Computed values

Sn replacing C (Sn_C) in hafnium monocarbide in No. 225 was studied in r2SCAN, where its Bader charge on Sn equals -0.80 e, its local magnetic moment on Sn equals 0 Bohr magnetons, its Ω_rel equals 19.9 Å³, its closest Sn-Hf contact equals 2.58 Å and its closest Sn-C contact equals 3.31 Å. Within r2SCAN, an added Sn atom in tungsten mononitride in No. 221 (occupying a W site after displacing its W atom) is found to have a Bader charge on Sn of 1.48 e, a local magnetic moment on Sn of 0 Bohr magnetons, an Ω_rel of 12.7 Å³ and a closest Sn-N contact of 2.12 Å. The Y–Y complex (Y_Sn–Y_Sn) in tetragonal stannous oxide (defect charge of +2) was studied in r2SCAN, where its Bader charge on a single Sn atom at 3.5 Å from the defect centre equals 1.31 e, its Bader charge on a single O atom at 3.5 Å from the defect centre equals -1.35 e, its Bader charge on a single Sn atom at 3.9 Å from the defect centre equals 1.26 e, its ⟨q_Bader⟩ over 3 O atoms at 4.2 Å from the defect centre equals -1.35 e, its Bader charge on a single O atom at 4.3 Å from the defect centre equals -1.31 e and its Bader charge on a single Sn atom at 4.7 Å from the defect centre equals 1.26 e. Within r2SCAN, Sn migration by the interstitial mechanism in ZrB2 in P6/mmm is found to have a Bader atomic charge of tin in the transition-state configuration of -0.06 e, a transition-state tin magnetic moment of 0 Bohr magnetons, a V_rel (saddle point) of 36.0 Å³, a closest Sn-B contact in the saddle-point configuration of 2.34 Å and a closest Sn-Zr contact in the saddle-point configuration of 2.61 Å. The C–Sn complex (C_O–Sn_Ga) in beta-gallium(III) oxide (charge +1, on the O site with 3 Ga at 1.84 to 1.94 Å and the Ga site with 6 O at 1.94 to 2.07 Å, atom: Sn with 5 O at 2.05 to 2.20 Å and 1 C at 2.09 Å, part of the defect) was studied in r2SCAN, where its net Bader charge on Sn in the ground state equals 2.32 e.